DFT results

PET-OMAD-S (machine-learned potential) gives Pb$_2$Zn$_3$S$_4$Se [R3m] (remark: without LO-TO splitting) a highest Γ-point phonon frequency of 322 cm-1.
PBE+U predicts that Ba$_5$NiSn$_3$O$_{12}$ [P31m] has an a-axis lattice constant of 10.60 Å and a cell parameter along the c axis of 3.650 Å.
GGA-PBEsol gives ScInO3 [R3c] (-1% biaxial strain in the (10-10) plane) an average volume per atom of 12.0 Å^3/atom.
r²SCAN gives Ba3TiO5 [I4/mcm] a ΔH$_f$ of -3.18 eV per atom.
Experimentally, unstrained PbTiO3 (P4mm) has a Young's modulus of 81 GPa (298 K). Experimentally, unstrained PbTiO3 (cubic paraelectric, Pm-3m) has a C11 of 234 GPa (783 K) and a C44 of 62 GPa (783 K). GGA-PBEsol predicts that cubic PbTiO$_3$ (cell parameters taken from BaTiO$_3$) has an isotropic shear modulus μ (Hill approximation) of 84.98 GPa, an isotropic Young's modulus in the Voigt–Reuss–Hill (VRH) scheme of 215.0 GPa, a C$_{11}$ of 251.4 GPa, a C$_{12}$ of 103.2 GPa and a C$_{44}$ of 93.11 GPa.
GGA-PBEsol gives ordered Hg$_{0.5}$Zn$_{0.5}$Te [P3m1] a lowest zone-centre optic mode frequency (negative when imaginary) of 25.04 cm-1.
GGA-PBE gives RbBiO3 [Pm-3m] a mean density of states in a window of roughly ±0.2 eV centred on E$_F$ of 0.411 states/eV per atom.
HSE06@PBE gives cubic CsPbCl$_3$ a calculated lowest direct bandgap of 2.631 eV.
When Fe4N (Pm-3m) is measured, the saturation moment per atom is 1.8 μB (γ', 0 K). GGA-PBEsol gives Fe4N [Pm-3m] a net spin moment of 1.54 μB per atom.
PET-OMat-S (machine-learned potential) gives Zr3Ta3C4 [P3m1] (remark: without LO-TO splitting) a highest Γ-point phonon frequency of 620 cm-1.
PET-OMat-S (machine-learned potential) predicts that HfCoSi [F$\bar{4}$3m] has an isotropic shear modulus μ (Hill approximation) of 56.60 GPa, an isotropic Young's modulus in the Voigt–Reuss–Hill (VRH) scheme of 150.1 GPa, a C$_{11}$ of 229.5 GPa, a C$_{12}$ of 101.3 GPa, a C$_{44}$ of 52.10 GPa and a polycrystalline Poisson's ratio ν (Hill average) of 0.326.
GGA-PBE predicts that YPb$_2$TaO$_6$ [Pmm2] has a ΔH$_f$ of -2.34 eV per atom.
PET-OMat-S+D3(BJ) (machine-learned potential) gives Cu$_2$WS$_2$Se$_2$ [Fmm2] (-0.8% [010] uniaxial strain) an average volume per atom of 21.3 Å^3/atom.
DFT-LDA gives TiWN2 [R-3m] (at 6 GPa) a mean density of states in a window of roughly ±0.2 eV centred on E$_F$ of 0.494 states/eV per atom and a ⟨v$_F$⟩ of 6.436 10⁵ m/s.
PET-OMAD-S (machine-learned potential) predicts that Sc2Ga2Al3N7 [Cm] has an isotropic shear modulus μ (Hill approximation) of 150.4 GPa and an isotropic Young's modulus in the Voigt–Reuss–Hill (VRH) scheme of 366.2 GPa.
GGA-PBE gives ordered Sn$_{0.25}$Si$_{0.25}$Ge$_{0.5}$ [P$\bar{4}$m2] (+3.6% [001] uniaxial strain) an E$_{strained}$ − E$_{unstrained}$ of 7.051 meV atom⁻¹ and a uniaxial stress σ (positive in tension) of 2.357 GPa.